Computed values

HfPt2Ni (I4/mmm, no. 139) by r²SCAN → N(E) within ~0.2 eV of EF 0.516 states/eV per atom, Fermi velocity averaged over the Fermi surface 3.748 10⁵ m/s, Drude plasma energy ħω_p averaged over directions 4.127 eV, unscreened plasma energy in the basal plane 3.991 eV, Drude plasma energy ħω_p along the c axis 4.387 eV, directionally averaged resistivity–mean free path product 15.09 10⁻¹⁶ Ω m²
Ta3Zr2CN4 (P3m1, no. 156) by HSE06 → N(E) within ~0.2 eV of EF 0.416 states/eV per atom
Ti2WPd3Ge3 (Amm2, no. 38) by PBEsol → N(E) within ~0.2 eV of EF 0.737 states/eV per atom, Voigt–Reuss–Hill shear modulus 79.22 GPa, Young's modulus E in the Hill approximation 208.2 GPa, Voigt-Reuss-Hill Poisson ratio ν_VRH 0.314, longitudinal wave speed cL in a polycrystal 5.415 km/s, transverse sound velocity vt of the polycrystalline aggregate 2.818 km/s
W3IrPt2 (P4/mmm) by OFR2 (remark: doubtful: the average over energy may be far from the value at the Fermi level itself, and can even change the other way) → N(E) within ~0.2 eV of EF 0.673 states/eV per atom